r²SCAN predicts that Sc₃Rh₂Ga₄ [No. 12] has a shear modulus of 50.5 GPa, a Young's modulus of 132 GPa, a Poisson ratio of 0.31, a density of 6.74 g/cm³, a hydrostatic bulk modulus of 110 GPa and a universal anisotropy index of 0.64.
r²SCAN gives CaRhSb₂ [No. 129] a states at the Fermi level per eV per atom of its element (Ca 3d) of 0.35, a states at the Fermi level per eV per atom of its element (Rh 4d) of 0.80, a states at the Fermi level per eV per atom of its element (Sb 5s) of 0.027 and a states at the Fermi level per eV per atom of its element (Sb 5p) of 0.46.
r²SCAN predicts that Sc4FeBi [C2/c] has a bulk modulus of 59 GPa.
r2SCAN+rVV10 gives C9H12N6OS [P-1] a field gradient Vzz (O) of -12.8 ×10²¹ V/m², a field gradient's asymmetry (O) of 0.76, a quadrupole coupling size (O) of 7.91 MHz, a highest NQR line (O) of 2.18 MHz, a field gradient Vzz (S) of -23.0 ×10²¹ V/m² and a field gradient's asymmetry (S) of 0.76.
r²SCAN gives Ni₃RhSi₂ [No. 26] a field gradient Vzz (Rh) of -1.50 ×10²¹ V/m² and a field gradient's asymmetry (Rh) of 0.67.
r²SCAN gives Hf₂ON₂ [No. 1] an electrons per atom (filled shells, Hf 5d) of 1.9, a band centre from the valence band top (filled shells, Hf 5d) of -3.38 eV, an electrons per atom (filled shells, O 2p) of 5.0, a band centre from the valence band top (filled shells, O 2p) of -4.14 eV, an electrons per atom (filled shells, N 2p) of 4.2 and a band centre from the valence band top (filled shells, N 2p) of -2.24 eV.
r2SCAN+rVV10 predicts that Ba₃P₂S₈ [No. 14] has an elastic constant (C46) of -2.1 GPa.
r²SCAN gives Ta₅Al₂Sn [No. 69] a volume of 18 Å³ per atom.
r²SCAN gives Nb2Ni3B2 [Cmmm] (remark: metallic, and in good metals electrons carry most of the heat) a bulk over shear modulus of 1.99, a longitudinal sound speed of 7.05 km/s, a transverse sound speed of 3.87 km/s, a mean sound speed of 4.31 km/s, a Debye temperature of 576 K and a minimum lattice thermal conductivity of 1.7 W/(m K).
r²SCAN gives SrSc₂MgAu₄ [No. 166] a mean Bader charge (Sr) of 1.41 e, a mean Bader charge (Sc) of 1.63 e, a mean Bader charge (Mg) of 1.60 e and a mean Bader charge (Au) of -1.57 e.
r²SCAN predicts that CaPdAl₃ [No. 62] has a quadrupole coupling size (Pd) of 37.3 MHz and a highest NQR line (Pd) of 10.5 MHz.
r²SCAN gives Pt₄Cu₃B₃ [No. 220] an elastic constant (C11) of 328 GPa, an elastic constant (C12) of 171 GPa and an elastic constant (C44) of 29.5 GPa.
r2SCAN+rVV10 shifted to the HSE06 gap predicts that Ag₂In₂SeS₃ [No. 5] has a calculated onset above band gap of 0.10 eV, an onset of direct absorption at 10 per μm of 2.72 eV, a direct absorption at 589 nm of 6.3 per μm and an efficiency of an ideal solar cell 0.5 μm thick by direct absorption of 30.3 %.
r²SCAN predicts that Fe₃NiP₈ [No. 10] has a largest spin moment within a sphere of 0.60 μB.
r²SCAN gives the 151Eu Mössbauer spectrum of Eu2YbTaO6 [C2/m] an isomer shift against EuF3 (Eu) of -10.5 mm/s, a quadrupole coupling (Eu) of -17.19 mm/s, a field gradient Vzz (Eu) of -13.7 ×10²¹ V/m² and a field gradient's asymmetry (Eu) of 0.62.
r²SCAN gives Tl₆PoO₆ [No. 148] a mean Bader charge (Tl) of 0.67 e, a mean Bader charge (Po) of 2.91 e and a mean Bader charge (O) of -1.16 e.
r²SCAN predicts that La3Al2RhO9 [P-3m1] has a bulk modulus of 207 GPa.
r²SCAN gives VNi4Pd2 [P1] an energy of formation of -0.1 eV per atom.
r²SCAN gives Y₂Pd₉Te [No. 123] (remark: metallic, and in good metals electrons carry most of the heat) a bulk over shear modulus of 2.74, a longitudinal sound speed of 4.50 km/s, a transverse sound speed of 2.23 km/s, a mean sound speed of 2.50 km/s, a Debye temperature of 290 K and a minimum lattice thermal conductivity of 0.75 W/(m K).
r²SCAN predicts that LaPd2ZnAl [P4/nmm] has a unscreened plasma energy of free electrons of 4.64 eV, a least unscreened plasma energy over polarisations of 3.57 eV, a lowest plasmon of 11.71 eV, a plasmonic quality −ε1/ε2 at 633 nm of 0.45, a sunlight absorbed by an opaque piece of 33 % and a daylight through a 10 nm film of 34 %.
r²SCAN predicts that Nb₅Rh₆Pd [No. 71] has a field gradient Vzz (Pd) of -4.81 ×10²¹ V/m², a field gradient's asymmetry (Pd) of 0.23, a quadrupole coupling size (Pd) of 76.7 MHz and a highest NQR line (Pd) of 22.8 MHz.
r2SCAN + spin-orbit coupling gives K₂SrCeSe₄ [No. 10] a valence spin splitting of 0.00 meV, a valence spin splitting coefficient α of 0.00 eV Å, a conduction spin splitting of 0.00 meV and a conduction spin splitting coefficient α of 0.00 eV Å.
r²SCAN predicts that CaAg₂Al [No. 166] has a volume of 22 Å³ per atom.
r²SCAN predicts that CaMg₂Cu [No. 63] has a quadrupole coupling size (Mg) of 3.97 MHz, a highest NQR line (Mg) of 1.09 MHz, a field gradient Vzz (Cu) of 2.40 ×10²¹ V/m², a field gradient's asymmetry (Cu) of 0.64, a quadrupole coupling size (Cu) of 12.8 MHz and a highest NQR line (Cu) of 6.82 MHz.
r2SCAN+rVV10 shifted to the HSE06 gap predicts that RhSbS3 [P21/m] has a refractive index at long wavelengths of 4.07, an electronic permittivity of 16.6, a refractive index at 589 nm of 4.10, a birefringence at long wavelengths of 0.837, a birefringence at 589 nm of 0.667 and an onset of direct absorption at 1 per μm of 1.08 eV.
r2SCAN+U gives II-NaFeP₂O₇ an electron density of states mass of 35 m_e, an effective density of conduction states at 300 K of 5.1e+21 per cm³, a distance to the next conduction band of its spin of 0.00 eV, a hole mass of 4.9 m_e, a hole density of states mass of 8.5 m_e and an effective density of valence states at 300 K of 6.2e+20 per cm³.
r2SCAN+rVV10 gives SrSn₅Te₇ [No. 63] a band centre from the Fermi level (filled shells, Te 5p) of -2.55 eV.
r²SCAN gives Ca₂CuSi₂ [No. 12] a unscreened plasma energy of free electrons of 3.23 eV, a least unscreened plasma energy over polarisations of 2.27 eV, a lowest plasmon of 14.07 eV, a sunlight absorbed by an opaque piece of 56 %, a daylight through a 10 nm film of 29 % and a width of hyperbolic range of 0.12 eV.
r2SCAN+rVV10 gives Tl₃TeCl₇ [No. 8] a mean electron mass of 0.50 electron masses.
r²SCAN predicts that Na₂AmS₃ [No. 12] has a mean Bader basin volume (Na) of 9.4 Å³, a mean Bader basin volume (Am) of 18.8 Å³ and a mean Bader basin volume (S) of 33.4 Å³.
r²SCAN predicts that KNO₃-IV has a calculated band gap of 4.0 eV.
r2SCAN+rVV10 gives C₁₄H₁₄Au₂Cl₂FeO₂ [No. 2] a volume of 11 Å³ per atom.